* ScIr3 (space group Pm-3m), on the lattice of TiIr3: r2SCAN mean nearest-neighbor separation 2.723 angstrom, Sc-site bond length averaged over the 12 nearest neighbours 2.723 angstrom
* In4GeSb2Te (space group I-42m, No. 121): r2SCAN cell parameter a 6.478 angstrom, lattice parameter c 12.96 angstrom, crystal density 5.511 g/cm^3, mean nearest-neighbor separation 2.718 angstrom
* TiWTaC3 (space group P3m1, No. 156): SevenNet-l3i5 (machine-learned potential) E_f -0.51 eV/atom
* Ti2S4Br3Cl (space group P1, No. 1): LDA (remark: doubtful: it includes the strain energy of another functional's geometry) E_f -1.29 eV/atom